DFT results

PBE gives ordered Sn₀.₅Ge₀.₅ (112̄0) [No. 166] (H-passivated thin film, t = 6.6 Å) a calculated VBM–CBM gap of 0.73 eV. PBE gives the (100) surface of CSi3 [Fmm2] (6.8 Å film) a calculated VBM–CBM gap of 0.59 eV. PBE predicts that FeCo₃PdNi₃ [No. 115] has a net spin moment of 1.20 Bohr magnetons per atom. r2SCAN gives TiIrSi₂ [No. 11] a near-Fermi-level density of states (DOS, window half-width ≈ 0.2 eV) of 0.486 states/eV per atom. PBEsol predicts that a sheet of ordered PtSe₀.₅S₁.₅ (remark: doubtful) has a valence band maximum below the vacuum level of 6.29 eV. PBE+D3(BJ) gives a sheet of NbOBrI [C2] (1 layer) an EA of 4.74 eV. PBE predicts that Al3InP2As2 [Pm] has a formation energy referenced to the Pmn21 phases of In₂PAs and Al₂PAs of 10.35 meV per atom. PBE+D3(BJ) predicts that a sheet of 3R-MoS₂ (1 layer thick) has a cleaving energy of 0.53 J m-2.